First-principles data

DFT-PBEsol predicts that the (100) surface of NbPd4 (I4/m) (15.6 Å film) has a density of states within about 0.2 eV of the Fermi level of 0.699 states/eV per atom.
DFT (r2SCAN) predicts that the (100) surface of LaRu2GeN (Cmcm) (7.9 Å film) has a density of states within about 0.2 eV of the Fermi level of 0.703 states/eV per atom.
DFT-PBEsol gives a thin film exposing the (10-10) face of Be2Re (approx. thickness 11 Å, Ga instead of the outermost Be) a density of states within about 0.2 eV of the Fermi level of 0.436 states/eV per atom.
rev-vdW-DF2 gives the (1 0 0) face of YPd2Ge2 (I4/mmm) (thickness t = 8.4 Å) a density of states within about 0.2 eV of the Fermi level of 0.605 states/eV per atom.
DFT (r2SCAN) gives the (10-10) surface of Mg3Ir2RhGa3 (P-62m) (12.6 Å film) a density of states within about 0.2 eV of the Fermi level of 0.359 states/eV per atom.
DFT-PBEsol gives the (10-10) face of YNi4GaAl2 (R-3m) (thickness t = 4.6 Å) a density of states within about 0.2 eV of the Fermi level of 0.630 states/eV per atom.
BEEF-vdW predicts that a sheet of Hf2TaTe6 (C2/m) (1 layer) has a density of states within about 0.2 eV of the Fermi level of 0.456 states/eV per atom.
DFT (r2SCAN) predicts that the (110) surface of Nb2FePd (P4/mmm) (6.0 Å film) has a density of states within about 0.2 eV of the Fermi level of 0.937 states/eV per atom.
hybrid DFT (HSE06) gives the (1 1 0) face of YMnAu4 (P4/mmm) (thickness t = 5.0 Å) (remark: doubtful) a density of states within about 0.2 eV of the Fermi level of 0.423 states/eV per atom and a spin polarisation near the Fermi level of -14.31 %.
DFT-PBEsol gives Y3AsS2 (P-3m1) a density of states within about 0.2 eV of the Fermi level of 0.365 states/eV per atom, a shear modulus (Hill average) of 54.53 GPa, a Young's modulus (Hill average) of 137.3 GPa, an elastic constant C11 of 163.3 GPa, an elastic constant C12 of 50.72 GPa and an elastic constant C13 of 70.81 GPa.
DFT-PBEsol predicts that NaPrS2 (R-3m) has a density of states within about 0.2 eV of the Fermi level of 1.986 states/eV per atom, a mean Fermi velocity of 0.465 10⁵ m/s, a spin polarisation near the Fermi level of 100 % and a largest spin moment on one atom of 1.899 μB.
v2-sregTM gives VW2CN2 (P-6m2) a density of states within about 0.2 eV of the Fermi level of 0.354 states/eV per atom.
N12 gives BaAg5Zn2 (Immm) a density of states within about 0.2 eV of the Fermi level of 0.425 states/eV per atom.
r2SCAN+D3(BJ)-ATM gives Mo6Ag (Fmmm) a density of states within about 0.2 eV of the Fermi level of 0.577 states/eV per atom.
WC gives the (0 0 1) face of In (P4132) (thickness t = 4.0 Å) a density of states within about 0.2 eV of the Fermi level of 0.425 states/eV per atom.
hybrid DFT (HSE06) predicts that the (10-10) face of HfTiSi (P-62m) (thickness t = 6.0 Å) has a density of states within about 0.2 eV of the Fermi level of 0.864 states/eV per atom.
DFT (r2SCAN) gives the (1 1 0) face of TaMn5Al4 (P4/mmm) (thickness t = 8.4 Å) a density of states within about 0.2 eV of the Fermi level of 0.575 states/eV per atom, a spin polarisation near the Fermi level of -25.81 % and a largest spin moment on one atom of 3.720 μB.
r2SCAN+SOC predicts that the (100) surface of Zr2TaSi2 (P4/mbm) (6.8 Å film) has a density of states within about 0.2 eV of the Fermi level of 0.936 states/eV per atom.
rVV10 gives a 2D form of Hf2VS6 (R-3) (thickness 1 layer) a density of states within about 0.2 eV of the Fermi level of 0.516 states/eV per atom, a spin polarisation near the Fermi level of 99.27 % and a largest spin moment on one atom of 1.047 μB.
DFT-PBEsol predicts that the (100) surface of RhCo2Ni (I4/mmm) (3.6 Å film) (remark: doubtful: two programs disagree under PBEsol) has a density of states within about 0.2 eV of the Fermi level of 1.217 states/eV per atom.
WC predicts that YScRhPt (P4mm) (remark: doubtful) has a density of states within about 0.2 eV of the Fermi level of 0.489 states/eV per atom and a mean Fermi velocity of 5.615 10⁵ m/s.
hybrid DFT (HSE06) predicts that a thin film exposing the (100) face of Pd4Au4Bi (ca. 9 Å thick, in the ordered crystal's own setting, outermost Au sites occupied by Cu) has a density of states within about 0.2 eV of the Fermi level of 0.403 states/eV per atom.
WC gives the (11-20) face of TiCoAl2 (R-3m) (thickness t = 8.3 Å) a density of states within about 0.2 eV of the Fermi level of 1.036 states/eV per atom, a spin polarisation near the Fermi level of -19.03 % and a largest spin moment on one atom of 1.135 μB.
r2SCAN+D3(BJ)-ATM gives the (101) surface of CsRu2As2 (I4/mmm) (7.7 Å film) a density of states within about 0.2 eV of the Fermi level of 0.686 states/eV per atom.